Calculated properties

Crystal; Space group; System; Theory; Remark; Width-normalized ballistic conductance at ΔE_F = -0.2 eV [G₀/nm]; Width-normalized ballistic conductance at ΔE_F = -0.1 eV [G₀/nm]; Width-normalized ballistic conductance at ΔE_F = +0.1 eV [G₀/nm]; Width-normalized ballistic conductance at ΔE_F = +0.2 eV [G₀/nm]
NbSi2; P6222; free-standing 1.32 nm thick (0001) film, 6 atomic layers, 300 K, current along [10-10]; PBEsol + non-self-consistent spin-orbit coupling on rescaled r²SCAN geometries; not checked against measurements; 7.64; 8.07; 7.47; 7.63
AuAl2; Fm-3m; free-standing 3.12 nm thick (111) film, 27 atomic layers, both faces Al-terminated and cut 0.87 Å above the next Au layer, 300 K, current along [10-1]; PBEsol on rescaled r²SCAN geometries; not checked against measurements; 23.5; 22.3; 22.3; 21.8